Computed values

We ran r2SCAN on neutral cobalt on the scandium site in scandium zirconium cobalt germanide (ScZrCoGe2) (C2/m) (30-atom cell, chemical potentials of the pure elements) and found that its energy of formation is 3.0 eV. When intermetallic Pd5Sn7 (I4mm) is calculated with PBEsol, the D(E) averaged from about 0.4 eV below to about 0.4 eV above E_F is 0.381 states/eV per atom. When scandium aluminate perovskite(100) surface (5.2 Å thick layer) is calculated with mBEEF, the EA is 2.8 eV. When an antimony-for-sulfur substitution in AgCNS (Pnnm) (1 of 16 replaced) is calculated with HSE06, the a is 7.327 Å, the b lattice parameter is 11.57 Å, the lattice parameter c is 4.223 Å, the avg. dopant–NN distance is 2.107 Å and the lattice volume change on a per-atom basis is 1.562 %.